When PdPt3Ge2Si2 in Pm is calculated with DFT (PBE), the density of states within about 0.4 eV of the Fermi level is 0.272 states/eV per atom and the energy of mixing from Pt2GeSi and Pd2GeSi in the Pmc21 structure is -4.121 meV/atom.